[r²SCAN] nickel segregated at the Mo(110)∥TiN(001) coincidence interface, 1 solute per 0.84 nm², 12:10 surface unit cell match, twist angle 26.2°, TiN strain -1.9% and -4.1% (remark: not checked against measurements; an idealized interface, with no sites tried inside the TiN): segregation energy from a substitutional site in bulk Mo (negative if bound) (most stable site) = -1.75 eV
[r²SCAN] sigma-9 (114)[1-10] symmetric tilt grain boundary in bcc Mo containing V, Mo substitutional site, 1.9 Å off the boundary plane, 1 solute/0.84 nm² (remark: this method missed its lab check): segregation energy from a substitutional site in bulk Mo (negative if bound) = 0.18 eV